| crystal | space group | system | theory | remark | result |
|---|---|---|---|---|---|
| MnRh2Al | Fm-3m | (110) surface, 8.4 Å film | GGA-PBEsol | - | magnetization M 1.02 μ_B/atom |
| BaScV₂O₈ | #164 | - | HSE12s | - | highest spin magnetic moment among all atomic sites 0.205 μ_B |
| RbKHgTe | #216 | Sr incorporated on the K sublattice (Sr_K), 1-in-8 replacement | r2SCAN+D3(BJ) | doubtful | ΔE_sub 0.19 eV |
| Ca₄Pt₂Pd | - | (0001)-oriented slab, approximately 8 Å thick, indexed in the unit cell of the ordered structure | GGA-PBEsol | - | lattice constant a 4.873 Å; ⟨dNN⟩ 2.946 Å; thickness t measured between outermost atomic centres 5.993 Å |